| crystal | symmetry | theory | result |
|---|---|---|---|
| WMo3 | Cmme | PBE | ΔE_f 0.00 eV/atom |
| MgCdO2 | P4/mmm | rVV10 | incompressibility 138 GPa |